TiTaC in P3m1, No. 156
functional: DFT (PBEsol)
D(E) averaged from about 0.2 eV below to about 0.2 eV above E_F: 0.972 states/eV per atom
mean Fermi velocity ⟨v_F⟩: 2.671 10⁵ m/s

bct In
functional: DFT (PBEsol)
D(E) averaged from about 0.2 eV below to about 0.2 eV above E_F: 0.443 states/eV per atom
mean Fermi velocity ⟨v_F⟩: 15.25 10⁵ m/s

Ta(111) surface in Im-3m, No. 229, 9.6 Å thick
functional: DFT-LDA
D(E) averaged from about 0.2 eV below to about 0.2 eV above E_F: 1.166 states/eV per atom

NbMn(10-10) surface in R-3m, No. 166, 4.3 Å thick
functional: DFT (PBE)
remark: doubtful
D(E) averaged from about 0.2 eV below to about 0.2 eV above E_F: 1.556 states/eV per atom

NbW2Mo in Imm2, (010) surface, 6.8 Å film
functional: DFT (PBE)
D(E) averaged from about 0.2 eV below to about 0.2 eV above E_F: 0.996 states/eV per atom

Zr2Fe in I4/mcm, (101) surface, 4.2 Å film
functional: r2SCAN meta-GGA
D(E) averaged from about 0.2 eV below to about 0.2 eV above E_F: 1.166 states/eV per atom

Mo2CoS4 in C2/m, (100) surface, 5.5 Å film
functional: DFT (PBEsol)
D(E) averaged from about 0.2 eV below to about 0.2 eV above E_F: 0.931 states/eV per atom

HfCoNiSi2(100) surface in I-4m2, No. 119, 3.7 Å thick
functional: DFT (PBE)
D(E) averaged from about 0.2 eV below to about 0.2 eV above E_F: 0.580 states/eV per atom

Ni2GaAs(010) surface in Pmc2_1, No. 26, 11.6 Å thick
functional: DFT (PBE)
remark: doubtful
D(E) averaged from about 0.2 eV below to about 0.2 eV above E_F: 0.402 states/eV per atom

NiCu(110) surface in P4/nmm, No. 129, 5.3 Å thick
functional: DFT (PBEsol)
D(E) averaged from about 0.2 eV below to about 0.2 eV above E_F: 1.297 states/eV per atom
spin polarization near the Fermi level: -66.82 %
maximum spin magnetic moment on a single atom: 0.564 μB

L10 CoPt(110) surface in P4/mmm, No. 123, 11.4 Å thick
functional: DFT (PBE)
D(E) averaged from about 0.2 eV below to about 0.2 eV above E_F: 1.284 states/eV per atom
spin polarization near the Fermi level: -75.82 %
maximum spin magnetic moment on a single atom: 2.053 μB

TiTaSi4(110) surface in F222, No. 22, 8.3 Å thick
functional: AM05
D(E) averaged from about 0.2 eV below to about 0.2 eV above E_F: 0.535 states/eV per atom